First-principles data

Formula; Space group; System; Method; Remark; Result
otherwise clean (110)-oriented InAs surface; -; reaction H* + H* → H2(g) (recombinative desorption) at two bonded surface atoms (In-H and As-H), 1.57 nm² slab cell; r2SCAN+rVV10; this method missed its lab check on barriers; "energy barrier 1.34 eV; activation energy of the reverse reaction starting from the adsorbed products 1.50 eV"
beta-Si3N4; P63/m; complex of a C atom occupying a Si lattice site and a C atom occupying a Si lattice site, lowest-energy configuration for each charge state; r2SCAN; "the pair may not be bound; not checked against measurements"; "relaxation volume of the defect with charge 0 -9.9 Å3; rate of change of formation energy with (001) in-plane biaxial tensile strain at charge 0 184 meV/%; lowest slope of formation energy vs. tensile strain among defect orientations, uniaxial stress along [100], charge 0 9 meV/%; dE_f/dε for uniaxial stress ∥ [100] (ε > 0 in tension, q = 0, max. over orientations) 123 meV/%"
cubic Y2O3; Ia-3; Ca on Y's site next to Zr on Y's site, in its lowest form at each charge; HSEsol; "the supercell may bias an open shell's anisotropy; not checked against measurements"; "minimum dE_f/dε over defect orientations for biaxial tensile strain in the (001) plane, q = -1, EF at the VBM 11 meV/%; biaxial strain coefficient of the defect formation energy ((001) plane, tensile positive), highest value over all orientations, charge state -1, Fermi energy at the valence-band edge 39 meV/%; rate of change of the formation energy with uniaxial-stress tensile strain along [110], q = -1, Fermi energy at the valence band edge, lowest value over orientations -13 meV/%; max ∂E_form/∂ε for [110] uniaxial stress, tension positive, maximum taken over orientations, charge state q = -1, εF = VBM 31 meV/%"
baddeleyite (ZrO2); -; Pt atom occupying a Zr lattice site, μ_tot(q = 0) = 0 μB, μ_tot(q = -1) = 1 μB; DD-r2SCAN; "one charge is never the lowest (negative U); such values missed their lab check"; "E(q = 0, Req of q = -1) − E(q = 0, Req of q = 0) 1.55 eV; mean number of phonons emitted (Huang–Rhys factor) on relaxing in charge state 0 from the charge -1 geometry 28; effective phonon energy at charge 0, 0/-1 configuration coordinate 52 meV; E(q = -1, Req of q = 0) − E(q = -1, Req of q = -1) 1.45 eV; mean number of phonons emitted (Huang–Rhys factor) on relaxing in charge state -1 from the charge 0 geometry 31; effective phonon energy at charge -1, 0/-1 configuration coordinate 42 meV"
gas-phase dissociative ionization e⁻ + Ni(OH)(iPr-amd) → Ni(iPr-amd) + OH⁺ + 2 e⁻; -; iPr-amd: N,N'-diisopropylacetamidinato; PBE0-D3(BJ)//ωB97X-D3(BJ); not checked against measurements; thermochemical reaction threshold ΔE(0 K) 16.83 eV
AlInP2; P-4m2; Ge atom occupying an Al lattice site; DD-RSH-CAM; "a charge may not be stable; this method missed its lab check"; "(0/1+) CTL above the VBM 2.00 eV; (0/1+) CTL below the CBM 0.37 eV; (1−/0) CTL above the VBM 2.19 eV; (1−/0) CTL below the CBM 0.18 eV"
4H-SiC; P63mc; complex of H at an interstitial site and a Sc atom occupying a Si lattice site, 4H polytype, charge -2, on the Si site with 4 C at 1.88 to 1.89 Å, atom: Si with 4 C at 1.83 to 1.93 Å, 1.8 Å from the defect; r2SCAN ΔSCF; "such values missed their lab check; the frozen core may make Si's shifts 10 to 20% too large"; "Si 2p core-level shift relative to the same site in the perfect crystal -0.97 eV; ΔEB(Si 2p) relative to the perfect-crystal Si site average -0.98 eV; initial-state contribution to the Si 2p core-level shift relative to the same site in the perfect crystal -0.91 eV; final-state term of the Si 2p CLS (referenced to the equivalent site in the defect-free bulk) -0.06 eV"
amorphous SiOCN (hydrogen content 11 at.%, cell composition Si40O40N18C10H14); -; reaction Si-O + HCl → Si-Cl + H-O of one molecule with one Si-O bond, representative scissile bond of 1.62 Å, attacked Si center bearing 3 O and 1 N, departing O 2-fold coordinated by Si with a bond angle of 120°; r2SCAN+rVV10; "this method missed its lab check on reaction energies; the glass is a bond-switching model; the attacked bond doesn't fully break"; "reaction free energy (25 °C, 1 bar of each gas) 2.02 eV; reaction free energy (400 °C, 1 bar of each gas) 2.61 eV; reaction free energy (900 °C, 1 bar of each gas) 3.37 eV"
surface reaction WOCl4_ad → WCl4_ad + O_ad on Si-terminated WSi2(112) (tetragonal phase) in the presence of 18.5 coadsorbed W per nm²; -; simulation cell of 1.24 nm² in the surface plane; harmonic transition-state theory on RPBE//rev-vdW-DF2; "the barrier may be far too high, as the path may not begin at the reactant's lowest pose; the saddle has no imaginary mode on a rigid slab; the layer is metastable; may be too fast, as any rise to the separated fragments isn't counted; further bonds break past the saddle"; common logarithm of the reaction probability per molecule striking the surface from the gas at 300 °C 0.0
reaction cyclo[CCCHCHCHCH]* → CCHCHCHCHC* on Mo/Si-terminated tetragonal MoSi2(110); -; -; r2SCAN+rVV10//rev-vdW-DF2; the same calculation in rev-vdW-DF2 missed its lab check; activation barrier relative to the adsorbed reactant 2.21 eV
t-phase ZrO2 (P42/nmc) with 12.5% Sc (cation-site basis) and 3.12% compensating O vacancies (O-site basis); -; εxx = εyy = -2% referred to the polar phase's (111) plane, this phase's own lowest-energy orientation, one SQS realization, Zr28Sc4O62; PBEsol; not checked against measurements; "shortest axis of the pseudocubic unit cell 5.059 Å; median of the three pseudocubic lattice parameters 5.072 Å; maximum pseudocubic lattice parameter 5.134 Å"
crystalline VF5; -; chain structure, space group Pnma, 8 formula units per primitive cell; rev-vdW-DF2; -; lowest optical phonon frequency at Γ 9 cm⁻¹